First-principles data

TASK gives Si substituting for B (site 2 of 4) in Ga3AlB4N8 [P3m1] (8.33% Si) (remark: doubtful) a total magnetic moment per cell of 0.363 μB and a highest spin magnetic moment among all atomic sites of 0.041 μB.

DFT (LDA) predicts that S substituting for Br (site 2 of 2) in FeZrBr6 [C2/m] (1 in 24) has a total magnetic moment per cell of 0.998 μB.

TASK predicts that tellurium replacing chlorine (2-fold site) in NbCl₃I [C2/m] (1/18 substitution) has a total magnetic moment per cell of 1 μB and a highest spin magnetic moment among all atomic sites of 0.540 μB.

PBEsol+D3(BJ) predicts that a neutral indium-site vacancy in InAl₃P₃As [Cm] (48-atom simulation cell) (remark: doubtful: the moment doesn't fit the electron count, so bands are partly filled on this k-mesh) has a total magnetic moment per cell of 1.907 μB and a highest spin magnetic moment among all atomic sites of 0.224 μB.